{"formula": "OH-covered a-Ta₂O₅ with 4.7 OH nm⁻²", "case": "reaction O-Ta(NMe2)4* + H2O → O-Ta(NMe2)3(OH)* + HNMe2 (co-reactant's ligand exchange; following O-H* + Ta(NMe2)5 → O-Ta(NMe2)4* + HNMe2; the grafted Ta is bonded to one O and one OH of the surface), 1.27 nm² cell", "xc": "r²SCAN+rVV10", "remark": "this method missed its lab check on barriers; a barrierless path may exist; one patch of a glass that a learned potential made", "ΔE‡ (from the adsorbed state) [eV]": 0.02, "apparent activation energy (TS relative to the separated reactants) [eV]": -0.18, "reverse barrier height with respect to the products in their adsorbed state [eV]": 0.72}
{"formula": "Rh", "sg": "Fm-3m", "case": "in shear on (001) along [110], other stresses relaxed", "xc": "r2SCAN", "remark": "past the first instability in r2SCAN", "true shear stress τ at γ = 14% [GPa]": 21.6, "true shear stress τ at γ = 17.5% [GPa]": 23.4, "true shear stress τ at γ = 18.6% [GPa]": 23.5, "true shear stress τ at γ = 21% [GPa]": 22.9, "true shear stress τ at γ = 24.5% [GPa]": 20.5}
{"formula": "Si-O bond-breaking step in wet etching of SiO₂ (modeled by the Si(OH)F₂-OSiH₃ cluster) by liquid water", "case": "1 further explicit water, in pure water, associative path", "xc": "ωB97M-V/SMD//B3LYP-D4", "remark": "this method missed its lab check", "relative electronic energy of intermediate 3 (adduct, separated reactants as zero) [kJ mol⁻¹]": -10.2, "E_elec rel. to isolated reactants (TS4, Si-O breaking) [kJ mol⁻¹]": -4.7, "ΔE_elec of the product complex vs. separated reactants [kJ mol⁻¹]": -24.7}
{"formula": "gas-phase ligand-exchange reaction Mo(CH₂CHCH₂)₄ + AlH₃ → MoH(CH₂CHCH₂)₃ + AlH₂(CH₂CHCH₂)", "xc": "transition-state theory with Eckart tunneling on PW6B95-D3(BJ)//ωB97X-D3(BJ)", "remark": "not checked against measurements; a lower saddle may exist; one step's saddle wasn't found in DFT; the pair may be trapped as a complex", "common logarithm of the high-pressure limiting rate coefficient in cm³ molecule⁻¹ s⁻¹ at 100 °C": -15.8, "common logarithm of the high-pressure limiting rate coefficient in cm³ molecule⁻¹ s⁻¹ at 200 °C": -15.2, "common logarithm of the high-pressure limiting rate coefficient in cm³ molecule⁻¹ s⁻¹ at 300 °C": -14.7, "common logarithm of the high-pressure limiting rate coefficient in cm³ molecule⁻¹ s⁻¹ at 400 °C": -14.4}
{"formula": "ZrSiO₄ (zirconium orthosilicate)", "sg": "I4₁/amd", "case": "F replacing O complexed with La replacing Zr (F_O–La_Zr), charge -1, spin 1/2, about Cs symmetry, nucleus: Zr with 7 O at 2.14 to 2.35 Å and 1 F at 2.38 Å, with the most spin", "xc": "HSE06", "remark": "hardly checked against measurements for such a metal; this charge is never the stable one; the orbital term is left out, and may be large; the isotropic part lacks core polarization", "⁹¹Zr dipolar hyperfine term T (A∥ = a_iso + 2T) [MHz]": 27.4}
{"formula": "a-In–Ga–Zn–O with cation ratio In:Ga:Zn = 1:2:1", "case": "Ga atom (bonded to 4 O at 1.82 to 1.92 Å) (the higher in coupling of 2 such), defect-free, quenched sample 6", "xc": "LAK on r²SCAN geometries", "remark": "such values missed their lab check; a learned potential made the glass", "⁷¹Ga NMR quadrupolar coupling parameter C_Q [MHz]": 24.7}
{"formula": "CH₃* → CH₂* + H* on Si-terminated NiSi₂(111) with 15.6 Si/nm² preadsorbed", "case": "1.15 nm² cell", "xc": "optB88-vdW//rev-vdW-DF2", "remark": "the same calculation in rev-vdW-DF2 missed its lab check on clean surfaces' barriers; the barrier may be too high, as the path starts above the reactants' lowest state; the surface itself rearranges", "ΔΔE_TS (covered − clean, each vs. gas phase) [eV]": 0.09}
{"formula": "otherwise hydrogen-terminated Si(110) surface", "case": "reaction Ga(CH3)2* + H* → GaCH3* + CH4(g) (elimination from an adsorbed fragment; the group's CH3 leaves with the other site's H) at two bonded surface atoms (Ge-Ga(CH3)2 and Ge-H), 1.25 nm² cell", "xc": "HSE06-D3(BJ)//r²SCAN+rVV10", "remark": "not checked against measurements", "reaction energy to the separated products [eV]": 0.76, "energy of reaction to the separated products at the best site found [eV]": 0.68, "reaction energy to the adsorbed products, before desorption [eV]": 0.58, "energy change on desorption of the product molecule (adsorbed → gas) [eV]": 0.18}
{"formula": "ZnMgSe₂", "sg": "P4̄m2", "case": "Sb replacing Mg (Sb_Mg), an ordered alloy, in the growth that favours it most, with chemical potentials relative to the elements of 0 eV for Sb and -2.46 eV for Mg", "xc": "r²SCAN+rVV10 with HSE06 band edges", "remark": "not checked against measurements", "defect formation energy at the valence band maximum (q = +2) [eV]": -0.74, "defect formation energy at the valence band maximum (q = +1) [eV]": -0.15, "defect formation energy at the valence band maximum (q = 0) [eV]": 1.93, "defect formation energy at the valence band maximum (q = -1) [eV]": 4.68, "formation energy with the Fermi level at midgap [eV]": 1.32}
{"formula": "diffusion of the pair of substitutional Sb and a vacancy on Si sites along the (131) twin boundary in C54 TiSi2", "case": "with a the shortest axis and c the longest", "xc": "PBEsol", "remark": "not checked against measurements", "segregation energy relative to the same defect in bulk TiSi₂ (negative = favourable) [eV]": -1.30}
{"formula": "HfZrO₄ (HZO)", "sg": "Pc", "case": "Ti replacing Hf complexed with Y replacing Hf (Ti_Hf–Y_Hf), polar orthorhombic phase, Hf and Zr in alternate (001) planes, charge 0, spin 1/2, about C1 symmetry, nucleus: Zr with 7 O at 2.03 to 2.29 Å, 2.27 Å from the atom with the most spin", "xc": "HSE06", "remark": "hardly checked against measurements for such a metal; a lower, rearranged state exists; the isotropic part is numerically unsure by about 3 MHz; the isotropic part lacks core polarization", "⁹¹Zr hyperfine interaction tensor eigenvalue closest to zero [MHz]": 4.25, "⁹¹Zr hyperfine interaction tensor eigenvalue of second-largest magnitude [MHz]": 5.61, "largest-magnitude principal value of the ⁹¹Zr hyperfine tensor [MHz]": 5.93}
{"formula": "hexagonal gallium(III) nitride", "case": "Be replacing Ga complexed with O replacing N (Be_Ga–O_N), in its lowest form at each charge", "xc": "HSE06", "remark": "not checked against measurements", "relaxation volume in charge state 0 [Å³]": -5.9, "slope of the defect formation energy versus biaxial strain in the (001) plane (tensile positive) for charge state 0 [meV/%]": 176, "formation energy change per unit tensile strain under [100] uniaxial stress, defect charge 0 [meV/%]": 60}
{"formula": "a-GaZnO (Ga:Zn = 5:1)", "case": "Zn atom (neighbours O at 1.93, 2.04, 2.07, 2.22, 2.40 and 2.41 Å; nearest metal Ga at 2.98 Å), defect-free, quenched sample 3", "xc": "r²SCAN ΔSCF", "remark": "not checked against measurements; a learned potential made the glass", "core-electron binding energy shift ΔCEBE of Zn 2p from the Zn mean in the defect-free film [eV]": 0.10}
{"formula": "Ir(111) + 1/4 ML O (fcc hollows, 2×2)", "case": "band of the bend of CH bonded to two C and Ru (mixed with the C-C stretch of CH bonded to two C and Ru; the highest in wavenumber of 7 such; 3 modes per cell) at the reacting site after the step RuCp2 → C10H9Ru* + H* (RuCp2 dissociates at a C-H bond of a ring), 1.0 nm² cell", "xc": "rev-vdW-DF2", "remark": "not checked against measurements; the product may have lower forms", "infrared band strength per cell for out-of-plane polarisation [km/mol]": 2.8}
{"formula": "interstitial Ni in amorphous GeO₂", "case": "charge 0, mean over cells' lowest sites", "xc": "PBEsol on r²SCAN geometries", "remark": "not checked against measurements; a learned potential made the glass", "E_sol (ref. bulk Ni) [eV]": 1.79, "solution energy relative to an isolated Ni atom [eV]": -3.67}
{"formula": "zinc blende gallium(III) arsenide", "case": "C replacing As complexed with the As vacancy (C_As–V_As), charge -1, spin 1/2, about C1 symmetry, nucleus: Ga with 4 As at 2.45 to 2.48 Å, 4.09 Å from the atom with the most spin", "xc": "PBEsol on HSE06 geometries", "remark": "this charge is never the stable one; the isotropic part lacks core polarization", "A_iso(⁶⁹Ga) [MHz]": 174, "⁶⁹Ga anisotropic hyperfine parameter b (A∥ = a + 2b) [MHz]": 4.95}